Computed values

DFT-HSE06 run on Fe₂Cr₃O₁₂ (P2₁/c), same cell size and shape as Fe₂Se₃O₁₂ finished: net magnetic moment μ = 0.59 μB/atom
DFT (LDA) run on YSc₂Ga₃N₆ (Cm) (remark: doubtful: it includes the strain energy of another functional's geometry) finished: ΔH_f = -1.41 eV per atom
DFT-r2SCAN run on CuTlS₂ (P4̄m2) finished: computed band-gap energy = 0.00 eV
r²SCAN+D3(BJ) run on C₁₀H₁₀Cl₄N₂Pt (C2/m), under 3 GPa pressure (remark: without LO-TO splitting) finished: highest optical phonon frequency at Γ = 3266 cm⁻¹
HISS run on Na₂SiMoN₄ (I4̄), biaxial ε_∥ = +4.5%, (001) plane finished: computed band-gap energy = 3.95 eV
SCAN run on BeSe2 (Pnnm), at 6 GPa finished: computed E_g^dir = 0.720 eV
DFT-PBEsol run on Ni₃AuC (Pm3̄m) finished: density of states within about 0.2 eV of the Fermi energy = 0.955 states/eV per atom, spin polarization near E_F = 2.48 %, modulus of rigidity (Hill average) = 64.11 GPa, Hill-averaged Young's modulus = 176.2 GPa, single-crystal elastic constant C11 = 371.4 GPa, single-crystal elastic constant C12 = 164.6 GPa
HSE06+D3(BJ) run on BaPbCl (R3̄m) finished: ΔH_f = -1.70 eV per atom
DFT-PBEsol run on Sr₂HfPbO₆ (R3) finished: single-crystal elastic constant C33 = 158.7 GPa, single-crystal elastic constant C44 = 30.34 GPa, Poisson's ratio from the Hill-averaged bulk and shear moduli = 0.348, longitudinal wave velocity of the polycrystalline aggregate = 5.023 km/s, speed of sound (shear waves, polycrystal) = 2.426 km/s, Debye temperature (elastic) = 336.1 K
DFT-HSE06 run on RbMgCuTe₂ (I4̄m2), +2% strain applied along the [110] axis (remark: doubtful) finished: reciprocal of the direction-averaged inverse hole effective mass = 0.603 m₀
MACE-MPA-0 (machine-learned potential) run on TaW₂Ti₄V₂ (C2/m) finished: volume = 16.1 A^3/atom
DFT-PBEsol run on Co₅Cu₂ (Immm) finished: density of states within about 0.2 eV of the Fermi energy = 1.056 states/eV per atom, spin polarization near E_F = -70.67 %, maximum spin magnetic moment on a single atom = 1.640 μ_B
GFN1-xTB (tight binding) run on Ge₂SiC (R3̄m), under 2 GPa pressure finished: volume = 18.5 A^3/atom
PET-OMat-S (machine-learned potential) run on AuPbSb (F4̄3m) finished: volume = 28.0 A^3/atom
DFT-HSE06 run on AuMnO₂ (R3̄m) finished: computed band-gap energy = 0.00 eV
DFT (LDA) run on MgHgZn₂Te₄ (Ama2) finished: computed band-gap energy = 0.54 eV
PET-OMat-S (machine-learned potential) run on Ag₂Co₈Ni (C2/m) finished: modulus of rigidity (Hill average) = 66.14 GPa, Hill-averaged Young's modulus = 174.6 GPa, Poisson's ratio from the Hill-averaged bulk and shear moduli = 0.320, longitudinal wave velocity of the polycrystalline aggregate = 5.189 km/s, speed of sound (shear waves, polycrystal) = 2.669 km/s, Debye temperature (elastic) = 387.3 K
r²SCAN+D3(BJ) run on In₃BN₂Sb₂ (Pm) finished: volume = 20.6 A^3/atom
DFT-r2SCAN run on GeBiSbTe₄, freestanding sheet finished: conduction-band effective mass = 0.11 m₀
DFT-r2SCAN run on HfSnO₄ (P4̄m2), under 12 GPa pressure finished: volume = 10.6 A^3/atom
PBEsol+D3(BJ) run on C₂₀H₂₀S₂ (P1̄) finished: computed band-gap energy = 2.75 eV
SevenNet-0 (machine-learned potential) run on Ga₄Al₂PSb₅ (P3m1), +1.5% strain applied along the [11̄00] axis finished: E(ε) − E(0) = 0.988 meV/atom, uniaxial stress σ (positive in tension) = 0.742 GPa
r²SCAN+rVV10 run on CO2 (Cmce) finished: strong-absorption edge at α = 10 × 10⁴ cm⁻¹ = 8.325 eV, reflectance (589 nm) = 4.959 %, n(589 nm) = 1.573, absorption index k at 589 nm = 0.000, n(193 nm) = 1.806, absorption index k at 193 nm = 0.000; vs observed: CO2 (solid, Pa-3): refractive index = 1.41 (at 589 nm)
r²SCAN+D3(BJ) run on C₁₁H₁₂FIN₄O₃ (P1), under 0.5 GPa pressure (remark: without LO-TO splitting) finished: highest optical phonon frequency at Γ = 3723 cm⁻¹
r²SCAN+SOC run on Mg₅Pd₄Fe (P4/mmm) finished: maximum spin magnetic moment on a single atom = 2.984 μ_B, maximum absolute site-resolved orbital moment m_orb = 0.071 μ_B
BLYP+U+SOC run on NdAlSi2 (P-3m1), +1.6% biaxial strain in the (0001) plane finished: net magnetic moment μ = 0.76 μB/atom
rev-vdW-DF2 run on NaAs₄N₃O₆ (P6/mmm) finished: absorption index k at 193 nm = 1.494
DFT-PBEsol run on Mn2CoInN (P4/mmm), +1% biaxial strain in the (001) plane finished: out-of-plane strain ε_⊥ for the (001) orientation = -0.871 %
DFT-PBEsol run on BaScGeF (P4/nmm) finished: ΔH_f = -1.84 eV per atom
PET-OMat-S (machine-learned potential) run on NdRu₂AsP (I4mm) finished: modulus of rigidity (Hill average) = 62.58 GPa, Hill-averaged Young's modulus = 157.6 GPa, single-crystal elastic constant C11 = 251.9 GPa, single-crystal elastic constant C12 = 111.4 GPa, single-crystal elastic constant C13 = 64.23 GPa, single-crystal elastic constant C33 = 108.8 GPa
MACE-MPA-0 (machine-learned potential) run on Ca₂AgSbS₄ (Cmmm) finished: volume = 22.7 A^3/atom
DFT-PBEsol run on MnRh₂In₄ (P4/mmm) finished: single-crystal elastic constant C33 = 157.4 GPa, single-crystal elastic constant C44 = 63.48 GPa, maximum zone-centre vibrational frequency of the computational cell = 221.7 cm⁻¹, maximum spin magnetic moment on a single atom = 3.260 μ_B, Poisson's ratio from the Hill-averaged bulk and shear moduli = 0.342, longitudinal wave velocity of the polycrystalline aggregate = 4.352 km/s